crystal	symmetry	system	method	remark	result
amorphous HfO2 with 6.7 OH per nm²	-	Cl atom (in C2H6ClSi; bonded to Si; accepting an H bond from O) of reacted SiMe2Cl2 (split into C2H6ClSi (on O) and Cl (on Hf)), coverage 0.84 per nm²	PBEsol ΔSCF on r2SCAN+rVV10 geometries	not checked against measurements; one small patch, and a learned potential made the glass; other products may be lower	core-level Cl 2p3/2 binding-energy shift (relative to Cl bonded to Si in gaseous SiMe2Cl2) -1.57 eV
rutile GeO2 (P42/mnm) with Mo on 4.17% of the Ge sites (1.5×10²¹ cm⁻³)	-	periodic array of neutral dopants, at the undoped r2SCAN lattice, no spin-orbit coupling	DFT-r2SCAN	not checked against measurements	calculated lowest majority-spin in-gap impurity band centre, E − E_VBM 0.99 eV; calculated low-energy edge of the first majority-channel impurity band in the forbidden gap, referenced to the valence band edge 0.98 eV; calculated EIB,top − E_VBM for the lowest majority-spin in-gap impurity band 1.00 eV; electron occupancy of the lowest spin-up (majority) impurity band in the gap 100 %; share on Mo of the lowest majority-spin impurity band in the gap 79 %; Mo-neighbor weight of the lowest impurity band in the majority-spin gap 7 %
Ge-terminated Si(001)-2×1, otherwise clean	-	reaction CH2CH(CH3)2* → H* + CH2C(CH3)2(g) (β-hydride elimination; the group's β H atom goes to a surface Ge atom that is two bonds from its site) at the two atoms of one dimer (Ge-CH2CH(CH3)2 and Ge-H), 2.36 nm² supercell	r2SCAN+rVV10	-	TS bond length of the new H-Ge bond 1.61 Å; saddle-point distance R(C···H) of the bond broken in the reaction 1.94 Å; interatomic Ge-C distance at the TS for the shorter of two bonds that break 2.14 Å; transition-state Ge-C bond length, longer of the two bonds broken 3.12 Å; lower bound on the imaginary barrier frequency ω‡ 441 cm⁻¹
gas-phase ion-pair formation e⁻ + Cr(CO)4(NMe3) → Cr(CO)3(NMe3)⁻ + CO⁺ + e⁻	-	-	B2GP-PLYP-D3(BJ)//ωB97X-D3(BJ)	not checked against measurements; the double hybrid and the other functionals disagree; spin-contaminated	reaction threshold energy from thermochemistry at 0 K 16.27 eV
self-supported h-BN sheet one atomic layer thick	-	one impact of a neutral 50 eV Ar atom, incident at 75° from the normal, on a line that passes 1.94 Å from N at the top and 1.56 Å from B at the top, slab at 0 K, depths below the host's highest atom, negative above it	r2SCAN molecular dynamics	one trajectory, not a mean	projectile dNN (t = 0.8 fs) 3.56 Å; projectile dNN (t = 5 fs) 3.38 Å; projectile dNN (t = 9.2 fs) 3.19 Å; projectile dNN (t = 13.4 fs) 3.10 Å; projectile dNN (t = 17.6 fs) 2.84 Å; projectile dNN (t = 21.8 fs) 2.73 Å
α-cristobalite SiO2(101) with 4.9 single silanols per nm²	-	reaction Ga-O-H* + ZnEt2 → Ga-O-ZnEt* + C2H6 (next cycle's ligand exchange; following O-H* + GaMe3 → O-GaMe2* + CH4 and then O-GaMe2* + H2O → O-GaMe(OH)* + CH4 and then O-GaMe(OH)* + H2O → O-Ga(OH)2* + CH4; the grafted Ga is bonded to one O and one OH of the surface), 1.63 nm² cell	transition-state theory on HSE06-D3(BJ)//r2SCAN+rVV10	r2SCAN+rVV10 missed its lab check on barriers; the starting surface has a lower form	log10(r/s⁻¹) per free site from the gas at 1 Torr and 100 °C -1.7; log10(r/s⁻¹) per free site from the gas at 1 Torr and 200 °C -1.3; log10(r/s⁻¹) per free site from the gas at 1 Torr and 300 °C -0.9; log10(r/s⁻¹) per free site from the gas at 1 Torr and 400 °C -0.7; log10 k for the surface reaction of the adsorbed reactant (k in s⁻¹, 100 °C) 1.3; log10 k for the surface reaction of the adsorbed reactant (k in s⁻¹, 200 °C) 3.8
amorphous Ga-Zn oxide (Ga:Zn = 5:1)	-	O atom (bonded to 3 Ga; 2.64 Å from the defect) at interstitial H (charge -1; as H on metal; nearest metals Ga at 1.6 Å, Ga at 2.1 Å, Ga at 2.5 Å, Ga at 3.0 Å and Ga at 3.7 Å)	DFT-r2SCAN	not checked against measurements; a learned potential made the glass; usually not the lowest form at this charge; includes a lasting rearrangement of the glass; without the cell's charged background, about 0.2 eV higher per unit of positive charge; with the core hole its sign may differ	initial-state oxygen 1s core-electron binding energy minus its mean value in the film without defects -0.56 eV; initial-state contribution to the O 1s binding energy shift, referenced to the same atom with no defect present -0.34 eV
4H-SiC	P63mc	C–Sc defect pair (C_i–Sc_Si), 4H polytype, charge -1, on the Si site with 4 C at 1.88 to 1.89 Å and the C site with 4 Si at 1.89 Å, atom: C with 3 Si at 1.80 to 1.81 Å and 1 Sc at 2.14 Å, 2.1 Å from the defect	DFT-r2SCAN	-	C Bader charge q (ground state) -2.68 e; shift in the QTAIM atomic charge of C from its value in the defect-free crystal 0.05 e
alpha-Al2O3	R-3c	interstitial Cu, charge +2, 1 unpaired electron, no free-carrier scattering, 1e20 defects/cm³, averaged over directions	HSE06 (partly with r2SCAN force constants) + T-matrix and Boltzmann transport	the same calculation in r2SCAN missed its lab check on dopants that give free carriers; the defect's scattering is probably a little low; leaves out scattering by the defect's spin or reorientation	300 K lattice thermal conductivity with phonon MFPs boundary-limited to 20 nm 9.90 W/m-K; 300 K lattice thermal conductivity with phonon MFPs boundary-limited to 100 nm 15.0 W/m-K; 300 K lattice thermal conductivity with phonon MFPs boundary-limited to 1000 nm 21.8 W/m-K
beta-Si3N4	-	C–B defect pair (CN–BSi), N site with Si coordination number 3 and average bond distance 1.74 Å, supercell moment 1 μB for charge -1, 0 μB for charge -2, metastable atomic arrangement for charge -1	DFT-HSE06	the pair isn't bound at some charges; such energies were too low in their lab check	classical (Franck-Condon) emission energy for radiative electron capture at charge -1 1.90 eV; vertical optical ionization energy, electron to the conduction band, initial charge state -2 3.50 eV; vertical optical emission energy, defect to valence band, charge -2 before capture 2.27 eV; vertical absorption energy for exciting a valence band electron to the defect at charge -1 3.86 eV
(001) face of silicon (2×1 structure, rest of the surface covered with H)	-	band of the symmetric Ge-H stretch of GeH3 bonded to Si (one mode per cell) at the reacting site after the step Ge2H6(g) → GeH3* + GeH3* (at the two atoms of one dimer (bare Si and bare Sn)), cell area 2.4 nm²	r2SCAN+rVV10	not checked against measurements; the product may have lower forms	IR intensity per cell from the dynamic dipole normal to the surface 22 km/mol
(110) surface of molybdenum with a 2×1 superstructure of oxygen in threefold hollows at half-monolayer coverage	-	Zr atom (in C9H24N3Zr; bonded to 3 N, H and C, and to 2 O of the surface) of reacted Zr(NEtMe)4 (split into C9H24N3Zr (on Mo and O) and C3H8N (on Mo)), 0.55 nm⁻² coverage	r2SCAN ΔSCF on r2SCAN+rVV10 geometries	not checked against measurements; other products may be lower; less sure for a transition metal in a compound	core-level Zr 3d5/2 binding-energy shift (relative to Zr bonded to 4 N in gaseous Zr(NEtMe)4, after adding the adsorbate-free surface's work function) 0.47 eV; initial-state part of the Zr 3d5/2 shift (relative to Zr bonded to 4 N in gaseous Zr(NEtMe)4, after adding the adsorbate-free surface's work function) 2.63 eV; final-state (screening) part of the Zr 3d5/2 shift (relative to Zr bonded to 4 N in gaseous Zr(NEtMe)4, after adding the adsorbate-free surface's work function) -2.16 eV